Computed values

[DFT (LDA)] perovskite-phase SrTiO3 with 1 lanthanum and 1 lithium co-substituted for strontium in every 4 formula units, lowest arrangement found, stress-free, space group Cm, pseudocubic axes a ≤ b ≤ c (remark: not checked against measurements): cell length a = 3.788 Å, lattice parameter b = 3.858 Å, cell parameter along the c axis = 3.876 Å, formula unit volume V_fu = 56.64 Å3, ⟨B–X–B⟩ angle (B = octahedral cation, X = bridging anion) = 162.8 deg, maximum lattice angle deviation from 90° = 1.0 deg